Within PBE+D3(BJ), Al₄Te₃ [R3̄m, no. 166] is found to have a volume of 23.5 Å^3/atom.
Within PBE, RuPC [Pmm2, no. 25] is found to have a ρ_calc of 6.771 g cm⁻³, a ⟨d_NN⟩ of 1.812 Å, a lattice parameter a of 2.886 Å, a lattice constant b of 5.065 Å, a c of 4.834 Å and a mean distance d_avg of the 2 nearest atoms from the Ru site of 2.138 Å.